- GaAs (gallium monoarsenide), complex of a B-for-Ga substitution and the Ga vacancy, charge 0, spin 3/2, about Cs symmetry, nucleus: As with 1 B at 2.16 Å and 3 Ga at 2.49 Å, 3.47 Å from the atom with the most spin: HSE06 (remark: the ground state is unsure) quadrupole coupling eQVzz/h of ⁷⁵As 36.8 MHz, field-gradient asymmetry η 0.26, net spin on the atom (in its Voronoi cell) 0.041 electrons, net s spin on the atom (in its PAW sphere) 0.004 electrons, net p spin on the atom (in its PAW sphere) 0.023 electrons, net d spin on the atom (in its PAW sphere) 0.001 electrons